Calculated properties

optB88-vdW predicts that Re₅Ga [Cmmm] has a ΔEf of 0.20 eV/atom.
PBEsol predicts that ordered Ta₀.₅Nb₀.₅As [Cm] has a ΔEf of -0.42 eV/atom.
MS2 gives TiPd [P4/nmm] (remark: doubtful: it includes the strain energy of another functional's geometry) a ΔEf of -0.51 eV/atom.
r2SCAN+rVV10 gives TaCr2C2 [R-3m] (remark: doubtful: it includes the strain energy of another functional's geometry) a ΔEf of -0.09 eV/atom.
SevenNet-0 (machine-learned potential) gives ScTiNb2Si2 [Ima2] (remark: doubtful: it relaxed to a cell whose proportions differ from the given one's by over 8%) a ΔEf of -0.62 eV/atom.
LAK gives SrLa₂SnO₆ [R3̄] a ΔEf of -3.12 eV/atom.
RPA@r2SCAN gives MgCr₂TaO₆ [R3] a ΔEf of -2.54 eV/atom.
PBEsol predicts that Pt2Ag [Cmcm] (remark: doubtful: it relaxed to a cell whose proportions differ from the given one's by over 8%) has a ΔEf of 0.05 eV/atom.